Calculated properties

According to r²SCAN, Cs6LaSc(AsO4)4 (C2/m, no. 12) has an IR intensity of the strongest mode of 2351 km/mol per formula unit, a total IR intensity per unit volume of 33.54 km/mol per Å³, a relative contribution of the strongest band to the total infrared intensity of 13 % and a highest zone-centre vibrational wavenumber excluding the longitudinal-optical (LO) shift of 887 cm^-1.